Computed values

formula & symmetry & system & method & remark & result \\
\hline
TaN & P-6m2 & cleavage through a sheet of Pt on Ta sites in the (10-10) plane, WC-type structure, 2.95 Pt per nm² or 1 per 4 primitive cells of the plane, neutral cell, cut between atomic planes 1.70 Å apart, with N outermost on one side and Ta on the other & DFT-r2SCAN & not checked against measurements; r2SCAN probably overstates the clean faces' magnetism & change in the work of rigid separation from the pure host value, per platinum atom -4.89 eV; theoretical cohesive strength for rigid-block separation 42.0 GPa; relative shift of the maximum traction from the pure-crystal value -33.3 % \\
TiN & #225 & cleavage along a (100) plane doped with Pt at Ti sites, Pt at 2.79 atoms per nm² = 1 per 4 primitive cells of the plane, no net charge, fracture between atomic planes spaced 2.12 Å, Ti+N-terminated on both sides & r2SCAN+rVV10 on r2SCAN geometries & not checked against measurements & change in the work of rigid separation from the pure host value, per platinum atom -1.47 eV; rigid-block cohesive strength estimated at the separation of maximum traction in r2SCAN 26.4 GPa; relative change in peak traction compared with the pure crystal, estimated at the r2SCAN peak opening -22.3 % \\